Computed values

4H-SiC, complex formed by carbon-site boron and silicon-site germanium, 4H polytype, charge +1, spin 1, on the hexagonal site of Si and the quasi-cubic site of C, about C1 symmetry, nucleus: C with 3 Si at 1.88 to 1.89 Å and 1 Ge at 1.96 Å, 3.18 Å from the atom with the most spin; r2SCAN on HSE06 geometries (remark: the ground state is unsure; in a test radical the isotropic part was over 25% off the all-electron value); isotropic ¹³C hyperfine coupling a: 10.0 MHz; axial ¹³C hyperfine coupling b (A∥ = a + 2b): 5.20 MHz